DFT results

Q: What does HSE give for full-Heusler LiRh2Si?
A: The electronic DOS in a window of about ±0.2 eV centered on the Fermi energy is 0.184 states/eV per atom and the Fermi velocity averaged over the Fermi surface is 11.58 10⁵ m/s.

Q: What does r²SCAN give for InGa3NP2As (Pmm2, #25) (+3% biaxial strain in the (001) plane)?
A: The mean atomic volume is 20.0 Å³/atom.

Q: What does HSE give for MoIr7 (Fm-3m, #225)?
A: The calculated band gap Eg is 0.00 eV.

Task: estimate the HSE result for TiGeO4 (I-4m2).
Answer: calculated band gap Eg 4.03 eV